{"compound": "Nb4CN3", "space_group": "Pmm2", "method": "PET-MAD-S 1.6 (machine-learned potential)", "softest optical mode frequency at q = 0 (negative if unstable) [1/cm]": 121.3}
{"compound": "Ti2Al3C4", "space_group": "P63/mmc", "method": "MACE-MPA-0 (machine-learned potential)", "softest optical mode frequency at q = 0 (negative if unstable) [1/cm]": 72.84}